Computed values

## Sc6In2O (111) surface in Fm-3m, no. 225, 15.4 Å film
DFT-PBEsol results
surface energy per unit area: 1.4 J/m^2

## D019 Fe3Ga, arsenic incorporated on the gallium sublattice (AsGa), 1 in 6
DFT (r2SCAN) results
lattice constant a: 5.175 angstrom
cell length c: 4.229 angstrom
average distance from the impurity site to the 12 nearest atoms: 2.615 angstrom
volume change per atom: 0.568 %